reaction Ru(acac)2(CO)2(g) + 25 O3(g) → Ru(s) + 12 CO2(g) + 25 O2(g) + 7 H2O(g), acac: acetylacetonate
functional: RPBE//rev-vdW-DF2
remark: this method missed its lab check, putting depositions too far uphill
reaction energy (electronic): -88.26 eV
reaction free energy at 200 °C with each gas at 1 bar: -100.22 eV
reaction free energy at 300 °C with each gas at 1 bar: -102.77 eV
reaction free energy at 400 °C with each gas at 1 bar: -105.27 eV

3C-SiC (space group F-43m), Se on C's site, charge +1, 1 unpaired electron, no free-carrier scattering, 1e20 defects/cm³
functional: r2SCAN + T-matrix and Boltzmann transport
remark: this method missed its lab check on dopants that give free carriers; leaves out scattering by the defect's spin or reorientation; sensitive to a small gap between the defect's levels
⟨τph-def⁻¹⟩ at 2 THz (mass difference only): 0.44 ns⁻¹
⟨τph-def⁻¹⟩ at 3 THz (mass difference only): 3.0 ns⁻¹
⟨τph-def⁻¹⟩ at 4 THz (mass difference only): 15 ns⁻¹
⟨τph-def⁻¹⟩ at 6 THz (mass difference only): 250 ns⁻¹
⟨τph-def⁻¹⟩ at 8 THz (mass difference only): 110 ns⁻¹
⟨τph-def⁻¹⟩ at 12 THz (mass difference only): 62 ns⁻¹

Ir(acac)3 adsorbed on Si-terminated IrSi(011) (axes b < a < c), acac: acetylacetonate
functional: rev-vdW-DF2
remark: this method missed its lab check on binding energies
Gibbs adsorption energy within the harmonic approximation at 200 °C and 10 Pa: -0.27 eV
Gibbs adsorption energy within the harmonic approximation at 300 °C and 10 Pa: 0.09 eV
Gibbs adsorption energy within the harmonic approximation at 400 °C and 10 Pa: 0.44 eV

surface dissociation step SiH₂N(CH₃)₂* + * → SiHN(CH₃)₂* + H* on Ni/Si-terminated NiSi(111)
functional: rev-vdW-DF2
remark: this method missed its lab check; the surface itself rearranges
Ea from the adsorbed reactant: 0.66 eV

L10 TiGa
functional: RPBE
a-axis length: 2.844 Å
lattice parameter c: 4.008 Å

substitutional F on the Se site in freestanding 1T-HfSe₂ monolayer
functional: r2SCAN+rVV10
remark: depends on the cell's size; not checked against measurements
formation energy for charge state q = 0, with μ_Se from solid Se and the other species referenced to F₂ gas: -2.25 eV

the gas-phase reaction AlH2(EtCp) → AlH(EtCp) + H
functional: a collision-limit estimate on ωB97M-V//PBE0-D3(BJ) with Lindemann falloff
remark: not checked against measurements
lg(k_upper / s⁻¹) at 300 °C, 100 Pa of N₂: -14.5

surface reaction Mo(C₂H₅)F_ads → MoF_ads + C₂H₅_ads over Mo(110)
functional: rev-vdW-DF2
remark: this method missed its lab check
Ea from the adsorbed reactant: 0.58 eV